Simulation summary

formula & symmetry & system & functional & remark & result \\
\hline
La2Zr2BiSb & Fmm2 & - & vdW-DF-cx & - & density of states within about 0.4 eV of the Fermi level 1.123 states/eV per atom \\
tetragonal Co4 Ga1 In1 Y4 & #83 & - & DFT (PBEsol) & - & density of states within about 0.4 eV of the Fermi level 0.947 states/eV per atom; spin polarisation near the Fermi level -14.26 %; shear modulus (Hill average) 39.48 GPa; Young's modulus (Hill average) 103.8 GPa; highest zone-centre vibration of the computed cell 253.2 cm⁻¹; largest spin moment on one atom 0.462 μB \\
tetragonal In3 La12 Mg1 & #123 & Hf incorporated on the La sublattice (HfLa) (site 2 of 5), 8.33% Hf doping & DFT (PBEsol) & - & density of states within about 0.4 eV of the Fermi level 1.261 states/eV per atom \\
hexagonal Co3 Mo2 Ru3 & #187 & Mn incorporated on the Mo sublattice (MnMo) (site 2 of 2), substituted fraction x = 1/6 & DFT (PBEsol) & - & density of states within about 0.4 eV of the Fermi level 0.958 states/eV per atom \\
PdAgF6 & P-1 & O substituting for F (site 1 of 6), 1 in 36 & DFT-LDA & doubtful: the average over energy may be far from the value at the Fermi level itself, and can even change the other way & density of states within about 0.4 eV of the Fermi level 0.582 states/eV per atom \\
Cd3S2Se & Immm & neutral Se-on-S antisite, 30-atom cell & DFT (PBEsol) & - & density of states within about 0.4 eV of the Fermi level 0.229 states/eV per atom \\
tetragonal Ga1 Ir1 Zr4 & #124 & neutral Ir on the Ga site (IrGa), periodic cell with 24 atoms & optPBE-vdW & - & density of states within about 0.4 eV of the Fermi level 1.245 states/eV per atom \\
AlB2-type MgB$_{2}$ & - & Zr incorporated on the Mg sublattice (ZrMg), substituted fraction x = 1/24 & r2SCAN+SOC & - & density of states within about 0.4 eV of the Fermi level 0.202 states/eV per atom \\
orthorhombic Ga1 La2 Si3 & #69 & - & r2SCAN+SOC & - & density of states within about 0.4 eV of the Fermi level 0.567 states/eV per atom \\
tetragonal Al1 Cu2 In1 Pt2 Ti2 & #115 & W incorporated on the Ti sublattice (WTi) (14-fold site), substituted fraction x = 1/8 & DFT (PBEsol) & - & density of states within about 0.4 eV of the Fermi level 0.408 states/eV per atom \\
orthorhombic Ge4 Ni3 Ti1 Y2 & #21 & Ga incorporated on the Ge sublattice (GaGe) (site 1 of 3), substituted fraction x = 1/12 & r2SCAN+rVV10+SOC & - & density of states within about 0.4 eV of the Fermi level 0.467 states/eV per atom \\
cubic Ag1 Pd1 Sc2 & #225 & neutral missing Ag atom (VAg), periodic cell with 32 atoms & DFT (PBEsol) & - & density of states within about 0.4 eV of the Fermi level 0.873 states/eV per atom \\
orthorhombic Ag1 La2 Mg4 Rh1 & #38 & Y incorporated on the La sublattice (YLa) (13-fold site), substituted fraction x = 1/8 & BLYP & - & density of states within about 0.4 eV of the Fermi level 0.627 states/eV per atom \\
Mg2NiAl3 & P63/mmc & - & MS-B86bl & - & density of states within about 0.4 eV of the Fermi level 0.318 states/eV per atom \\
trigonal Al7 In1 P8 & #164 & - & HSE06 hybrid DFT & - & density of states within about 0.4 eV of the Fermi level 0.141 states/eV per atom \\
tetragonal Al6 Sr1 Zn2 & #123 & neutral missing Sr atom (VSr), periodic cell with 36 atoms & rev-vdW-DF2 & - & density of states within about 0.4 eV of the Fermi level 0.412 states/eV per atom \\
cubic Ir1 Pt7 & #225 & - & DFT (PBEsol) & - & density of states within about 0.4 eV of the Fermi level 1.474 states/eV per atom \\
trigonal Ge4 Ir1 & #152 & Na incorporated on the Ge sublattice (NaGe) (site 2 of 3), substituted fraction x = 1/24 & r2SCAN meta-GGA & - & density of states within about 0.4 eV of the Fermi level 0.270 states/eV per atom \\
Sr2AgGeSi2 & Fmmm & - & HSE06 hybrid DFT & - & density of states within about 0.4 eV of the Fermi level 0.144 states/eV per atom \\
Mg3Y3PdAgAl & P-6 & - & BEEF-vdW & doubtful & density of states within about 0.4 eV of the Fermi level 0.757 states/eV per atom \\
tetragonal Cu1 Mn1 Zr2 & #123 & Ti incorporated on the Mn sublattice (TiMn), substituted fraction x = 1/8 & r2SCAN meta-GGA & - & density of states within about 0.4 eV of the Fermi level 0.841 states/eV per atom; spin polarisation near the Fermi level 2.30 %; net spin moment of the cell 2.107 μB; largest spin moment on one atom 1.450 μB \\
orthorhombic Ca2 Ga4 Sn1 Zn3 & #21 & Ni incorporated on the Zn sublattice (NiZn) (8-fold site), substituted fraction x = 1/9 & r2SCAN+SOC & - & density of states within about 0.4 eV of the Fermi level 0.264 states/eV per atom \\
α-MoB$_{2}$ & - & Al incorporated on the B sublattice (AlB), substituted fraction x = 1/16 & DFT-LDA & - & density of states within about 0.4 eV of the Fermi level 0.477 states/eV per atom \\
trigonal Cu2 Li1 P2 Yb1 & #164 & neutral P on the Cu site (PCu), periodic cell with 24 atoms & DFT (PBEsol) & - & density of states within about 0.4 eV of the Fermi level 1.450 states/eV per atom \\
tetragonal Ca2 Ni3 P4 & #115 & - & BLYP & - & density of states within about 0.4 eV of the Fermi level 0.499 states/eV per atom \\
cubic C1 Mg1 Y3 & #221 & neutral missing Mg atom (VMg), periodic cell with 40 atoms & HSEsol & - & density of states within about 0.4 eV of the Fermi level 0.664 states/eV per atom \\
tetragonal Hf2 V1 Zn1 & #123 & neutral vanadium on the Zn site, periodic cell with 32 atoms & DFT (PBEsol) & doubtful & density of states within about 0.4 eV of the Fermi level 1.168 states/eV per atom; spin polarisation near the Fermi level -9.70 %; net spin moment of the cell 7.048 μB; largest spin moment on one atom 1.922 μB \\
tetragonal As1 La2 Pd4 Sb3 & #115 & - & r2SCAN meta-GGA & - & density of states within about 0.4 eV of the Fermi level 0.370 states/eV per atom \\
L12 Fe$_{3}$Ga & - & Pb incorporated on the Ga sublattice (PbGa), substituted fraction x = 1/8 & optB88-vdW & - & density of states within about 0.4 eV of the Fermi level 0.665 states/eV per atom; spin polarisation near the Fermi level -35.68 %; net spin moment of the cell 55.01 μB; largest spin moment on one atom 2.329 μB \\
cubic As3 Ti4 & #220 & neutral missing Ti atom (VTi), periodic cell with 28 atoms & r2SCAN meta-GGA & - & density of states within about 0.4 eV of the Fermi level 0.715 states/eV per atom \\
trigonal Si2 Ta1 & #153 & Sr incorporated on the Ta sublattice (SrTa), substituted fraction x = 1/9 & optPBE-vdW & - & density of states within about 0.4 eV of the Fermi level 0.296 states/eV per atom \\
tetragonal Ge2 Ni1 Pd2 V1 & #115 & neutral missing vanadium atom (Va$_{\mathrm{V}}$), periodic cell with 24 atoms & DFT (PBEsol) & - & density of states within about 0.4 eV of the Fermi level 0.769 states/eV per atom; spin polarisation near the Fermi level 1.69 %; net spin moment of the cell 5.497 μB; largest spin moment on one atom 1.672 μB \\